compound & symmetry & system & functional & remark & result \\
\hline
Cl on O's site in amorphous Ga-Zn oxide (Ga:Zn = 2:1) & - & at an O site originally bonded to Ga at 1.86 Å, Ga at 1.92 Å, Ga at 2.02 Å & HSE06 & a learned potential made the glass; not checked against measurements; one site in one model & energy change on filling the oxygen vacancy from ½Cl$_2$ (charge 0 before and +1 after, Fermi level at the conduction band edge, negative if favourable) -1.66 eV; energy change on filling the oxygen vacancy from ½Cl$_2$ (charge +2 before and +1 after, Fermi level at the conduction band edge, negative if favourable) -2.05 eV \\
wurtzite ZnO with Sr on 8.33% of the cation sites & - & stress-free, one quasi-random Zn44Sr4O48 cell, single domain & PBEsol & not checked against measurements & elastic modulus C11 183 GPa; elastic modulus C12 114 GPa; elastic modulus C13 103 GPa; elastic modulus C33 187 GPa; elastic modulus C44 33 GPa \\
Pd/Si-terminated Fe2P-type Pd2Si(0001) with a flat, clean surface & - & cut with its top layer 1.75 Å above the next (Pd/Si) layer, termination variant 2, primitive surface cell & r²SCAN & - & first interlayer spacing relaxation (negative if contracted) -11.2 % \\
antiparallel bilayer ZrSe$_2$ sliding from AbC AcB to AbC BaC stacking & - & P$_⊥$ = 4 GPa, sites bottom → top, anions uppercase & optB86b-vdW & not checked against measurements & lattice constant a (taken from the isolated layer and kept fixed) 3.763 Å; Δ(V$_{vac}$,top − V$_{vac}$,bottom) -210.5 mV; magnitude of ΔP_2D/2 on switching (out-of-plane dipole per unit area) 0.932 pC/m; 2D elastic tensor component C$_{11}$ of one layer 67.9 N/m; 2D elastic tensor component C$_{12}$ of one layer 13.0 N/m \\
freestanding ZrO$_2$ membrane with (001) faces and 4 cation layers, derived from the polar oIII polymorph (Pca2_1) & - & polar axis: c, in-plane lattice: relaxed, areas: as cut, surfaces: bare, face labels: by as-cut polarization & HSE06 on r2SCAN+rVV10 geometries & not checked against measurements & polymorph energy of the bulk from which the slab was cut, measured from the monoclinic (P21/c) bulk 62.7 meV per cation \\
amorphous mixed oxide of indium, gallium and zinc in the atomic proportions 1:3:6 & - & O atom (bonded to 1 In, 2 Ga and 1 Zn; 3.19 Å from the defect) at interstitial H (charge +1; as a hydroxyl; nearest metals Zn at 2.5 Å, Zn at 2.7 Å, In at 2.7 Å, Zn at 2.7 Å and Ga at 2.8 Å) & LAK on r2SCAN geometries & such values missed their lab check; a learned potential made the glass; includes a lasting rearrangement of the glass & oxygen-17 quadrupolar coupling C_Q 2.51 MHz \\
In dangling-bond defect (two In–As back bonds, one In–O) in the interfacial region of HfO$_2$ on In-terminated InAs(001) & - & 0.3 Å into the InAs from interface 1, the upper cation-terminated (001) face of InAs against HfO2, total charge 0, reaction: In• + HF → In-F + H & r²SCAN & one path at one site in one model; the released atom ends up bonded, not free; not checked against measurements & energy of the initial state with respect to the neutral dangling bond plus free HF -0.18 eV; transition-state energy relative to the isolated neutral dangling bond and gas-phase HF 0.22 eV; E$_{FS}$ − E(DB⁰) − E(HF, gas) -0.58 eV; ΔE(∞), reactants and products each at infinite separation 0.79 eV \\
bare, unpassivated (100) TiN & - & N atom (bonded to 2 C and Zr, and to Ti of the surface; one of 3 alike) of intact adsorbed Zr(NMe2)4, coverage 0.86 × 10¹⁴ cm⁻² & RPBE ΔSCF on r2SCAN+rVV10 geometries & not checked against measurements; the hole is probably overscreened in this small cell & N 1s binding energy shift relative to N bonded to 2 C and Zr in gas-phase Zr(NMe2)4, with the work function of the adsorbate-free surface added -1.09 eV \\
CuAu-ordered Ga$_{0.5}$Al$_{0.5}$As & - & lithium dopant on a gallium site, ordered alloy, elemental reference states for all atomic chemical potentials & HSE06 & not checked against measurements & defect formation energy with E$_F$ halfway between the VBM and CBM 0.94 eV; ground-state defect charge for E$_F$ − E$_V$ = E$_g$/2 -2 e; E$_{form}$ at the VBM (q = 0) 2.05 eV; E$_{form}$ at the VBM (q = -1) 2.30 eV; E$_{form}$ at the VBM (q = -2) 2.79 eV \\
2H-WS$_2$ & P6$_3$/mmc & carbon–vacancy complex (C$_\text{S}$–V$_\text{W}$), 2H polytype, at the measured lattice, charge 0, atom: C with 3 S at 1.79 to 1.81 Å and 2 W at 2.21 to 2.62 Å, part of the defect & HSE06 ΔSCF on r2SCAN geometries & such values missed their lab check & C 1s core-level binding energy shift relative to substitutional C on the S site in charge state -2 5.17 eV \\
Rh(cod) adsorbed on Rh(111) & - & cod: 1,5-cyclooctadiene & rev-vdW-DF2 & - & net QTAIM charge on the adsorbate 0.26 e; work function change upon adsorption at one adsorbate per 1.01 nm² -1.12 eV; largest harmonic frequency of the adsorbed species 3018 1/cm \\
a-SiO$_2$ with a surface OH coverage of 4.1 per nm² & - & reaction O-[C5H15N2Si]* + MoCl5 → O-MoCl4* + [C5H15N2Si]Cl at a full inhibitor layer of tris(dimethylamino)(methyl)silane (bound by SiMe(NMe2)3 + H* → SiC5H15N2* + C2H7N; 1.4 per nm²), in-plane cell area 1.45 nm² & HSE06-D3(BJ)//r2SCAN+rVV10 & not checked against measurements; one patch of a glass that a learned potential made; the slab has a lower form & reaction energy with the products still adsorbed, referenced to the separated reactants 0.01 eV; overall reaction energy, separated reactants to separated products 0.20 eV \\
ring-opening step cyclo[C(CHCH$_3$)CHCHCHCH]* → CH$_3$CHC(CH)CHCHCH* on the Si-terminated CoSi$_2$(111) surface & - & - & optB88-vdW//rev-vdW-DF2 & the same calculation in rev-vdW-DF2 missed its lab check & transition-state energy relative to the adsorbed reactant 1.00 eV; apparent activation energy relative to the gas-phase reactant -0.61 eV \\
the reaction TiF4* + AlH2* → AlH2F* + TiF3* on Al-terminated Al3Ti(110) & - & - & RPBE//rev-vdW-DF2 & the saddle has no imaginary mode on a rigid slab & reaction barrier referenced to the separately adsorbed reactants 0.54 eV \\
bare W(110) & - & reaction Hf(NMe2)4 → C8H23HfN4* + H* (by C-H scission; Hf(NMe2)4 = tetrakis(dimethylamido)hafnium) at a full inhibitor layer of butanal (bound by butanal → C4H7O* + ½ H2; 4.0 per nm²), less one molecule per cell,, 1.48 nm² cell, gas at 10 Pa & transition-state theory on optB88-vdW//r2SCAN+rVV10 & not checked against measurements; with estimated vibrations & Arrhenius activation energy for reaction from the adsorbed state (250 °C) 0.72 eV; lg(k/s⁻¹) for the reaction starting from the adsorbed state, 250 °C 1.6; lg(k$_{rev}$/s⁻¹), T = 250 °C 4.4; log10 of the reactive sticking probability at 250 °C -6.1 \\
gas-phase electron-impact dissociative ionization SiF(NH$_2$)$_3$ + e⁻ → NH$_2$⁺ + SiF(NH$_2$)$_2$ + 2e⁻ & - & - & B2GP-PLYP-D3(BJ)//ωB97X-D3(BJ) & not checked against measurements & minimum energy thermochemically required for the reaction at 0 K 15.92 eV \\